Computed values

BP, nanosheet / PBEsol / electron affinity (EA): 4.30 eV
Pt3TeS2Se3, sheet, -1% biaxial strain in its plane / PBEsol / electron affinity (EA): 4.26 eV
HfS2, nanosheet / PBE / electron affinity (EA): 5.09 eV
InSe, nanosheet / PBEsol / electron affinity (EA): 4.34 eV
WMoTe4, sheet / r2SCAN / electron affinity (EA): 3.64 eV
Si3H, nanosheet, ε_biax = -1% in plane / HSE06 / electron affinity (EA): 3.42 eV
CaZnCl4, nanosheet, ε_biax = +3% in plane / HSE06@PBE / electron affinity (EA): 3.61 eV
Ge2S3Se, sheet / PBE (remark: doubtful) / electron affinity (EA): 5.66 eV